First-principles data

the gas-phase reaction InHCl2 → InHCl + Cl by ωB97M-V//PBE0-D3(BJ) (remark: not checked against measurements) => bond dissociation enthalpy at 298 K 387.7 kJ/mol, Gibbs energy of reaction at 298 K and 1 bar 348 kJ/mol, Gibbs energy of reaction at 500 K and 1 bar 320 kJ/mol, Gibbs energy of reaction at 700 K and 1 bar 293 kJ/mol
the gas-phase reaction Zr(MeCp)I3 → Zr(MeCp)I2 + I by PBE0-D3(BJ) (remark: not checked against measurements) => bond dissociation enthalpy at 298 K 313.0 kJ/mol, reaction entropy at 298 K and 1 bar 149 J/(mol K)
gas-phase reaction GeCl3I → GeCl2I + Cl by PBE0-D3(BJ) => bond dissociation enthalpy at 298 K 350.6 kJ/mol, reaction entropy at 298 K and 1 bar 151 J/(mol K)
gas-phase reaction NbF5(NMe3) → NbF5 + NMe3 by ωB97M(2)//PBE0-D3(BJ) (remark: not checked against measurements) => bond dissociation enthalpy at 298 K 132.4 kJ/mol